DFT results

| formula | symmetry | method | remark | result |
|---|---|---|---|---|
| ZnIn2SeS3 | Cm | r²SCAN | - | hole mass (harmonic mean over directions) 0.459 m_e |
| LaYV2O8 | I-4m2 | r²SCAN | doubtful | hole mass (harmonic mean over directions) 4.237 m_e |
| BiLaSr2O6 | R-3, rhombohedral | r2SCAN+rVV10 | - | hole mass (harmonic mean over directions) 1.536 m_e |
| SnMgNa2Se4 | I-4, tetragonal | r²SCAN | - | hole mass (harmonic mean over directions) 0.650 m_e |
| AlSc2In2N5 | Imm2 | r²SCAN | - | hole mass (harmonic mean over directions) 0.489 m_e |
| HgLi2Cl3I | P1, triclinic | LDA | doubtful | hole mass (harmonic mean over directions) 2.104 m_e |
| GaLi2F5 | P4/mmm, tetragonal | r²SCAN | doubtful | hole mass (harmonic mean over directions) 2.817 m_e |
| PbTl2I3Cl | Cm, monoclinic | HSE06 | doubtful | hole mass (harmonic mean over directions) 1.258 m_e |
| BaGa2O4 (barium gallate) | Ama2, orthorhombic | PBEsol | - | hole mass (harmonic mean over directions) 1.496 m_e; shear modulus (Hill average) 31.21 GPa; Young's modulus (Hill average) 82.85 GPa; highest zone-centre vibration of the computed cell 773.1 cm⁻¹; Poisson's ratio (Hill average) 0.327; longitudinal speed of sound in a polycrystal 4.843 km/s |
| B7N4P3 | I-4m2, tetragonal | AM05 | - | hole mass (harmonic mean over directions) 0.325 m_e |
| Y2H2O2SeS | Pm | r²SCAN | doubtful | hole mass (harmonic mean over directions) 1.000 m_e |
| PbTlTeBr | R3m, rhombohedral | WC | - | hole mass (harmonic mean over directions) 0.479 m_e |